| formula | symmetry | case | method | remark | relative energy taking the Cm atomic ordering with 82% unlike-species pairs as zero [meV atom⁻¹] |
|---|---|---|---|---|---|
| NiAg2Cu2Ir2 | P1 | P1 order with 68% unlike pairs | WC | doubtful: it includes the strain energy of another functional's geometry | -24.56 |
| YSO | P1 | Cm order with 64% unlike pairs | LDA | doubtful: it includes the strain energy of another functional's geometry | 30.42 |